## B₂NiO₆Si (#148)
HSE06 results
calculated band gap: 5.76 eV

## Mo₇Ru (#229), constrained to the V₇Ru lattice
HSE06 results
calculated band gap: 0.00 eV

## O₂P₂Te (#139)
PBEsol results
calculated band gap: 0.00 eV

## HfZr2S6 (C2/m)
GLLB-SC results
calculated band gap: 1.97 eV

## As₂CrNi₃ (#72), constrained to the CrPd₃As₂ lattice
r²SCAN+rVV10 results
calculated band gap: 0.00 eV

## Br₄Cl₂TaTl₂ (#12)
PBEsol results
remark: doubtful: a missing or small moment may come from starting with too little spin, or none
calculated band gap: 0.00 eV

## cubic B₇BrMn₃O₁₃ boracite, up-up-down spin configuration
HSE06 results
calculated band gap: 4.75 eV

## La₂O₆SnSr (#146), 40% unlike-species pairs, R3 ordering
DD-PBE0 results
remark: doubtful: a label or description may not fit the structure that was computed
calculated band gap: 5.57 eV

## GeP4S7 (P-3m1)
rev-vdW-DF2 results
calculated band gap: 0.46 eV

## Hf5Co (Cmmm), on the lattice of Nb5Co
HSE06 results
calculated band gap: 0.00 eV

## FePt2Pd (Pmmm), on the lattice of FePt2Ni
HSE06 results
calculated band gap: 0.00 eV

## Ge₃Se₂SnTe₂ (#99), -1.6% [110] uniaxial strain
HSE06 results
calculated band gap: 0.47 eV